Simulation summary

Task: estimate the DFT-PBEsol result for Si segregated to a substitutional site at the Σ5 (210)[001] STGB in fcc Cu (one Si atom per 0.14 nm² of GB area, tension normal to the GB at 0 K, lateral lattice parameters fixed, 30-site bicrystal, minimum width 3.6 Å, GB spacing 12 Å) (remark: not checked against measurements).
Answer: segregation-induced change in ideal GB tensile strength relative to the clean GB -10.6 %